A neutral Ti antisite on the Pd site in TiCoPdGa intermetallic (I-4m2) (32-atom supercell, referenced to the pure elements) was studied in r2SCAN meta-GGA, where its E_f equals 0.93 eV.

Within r2SCAN meta-GGA, the neutral B interstitial in HfPdZn4 intermetallic (P6/mmm) (36-atom supercell, referenced to the pure elements) is found to have an E_f of 1.05 eV.

Within r2SCAN meta-GGA, a neutral Ga antisite on the As site (next to 1 Ga and 5 In) in As2Ga3In4Sb5 (P1) (28-atom supercell, referenced to the pure elements) is found to have an E_f of 0.55 eV.

A neutral Zr monovacancy in Mg3ZrIr4 intermetallic (P4/mmm) (32-atom supercell, referenced to the pure elements) was studied in r2SCAN+SOC (remark: doubtful: it includes the strain energy of another functional's geometry), where its E_f equals 6.41 eV.